Calculations on silver atom replacing aluminum at the Σ3 [1-10](111) symmetric tilt grain boundary in NiAl of CsCl type (energetically preferred site, 0.57 nm² of boundary area per solute atom) with r2SCAN meta-GGA yield a shortest Ag-Ni distance from the solute of 2.68 Å, a shortest Ag-Al distance from the solute of 2.88 Å, a Bader charge of the Ag solute of -0.35 e and a Voronoi volume of the Ag solute of 14.5 Å³.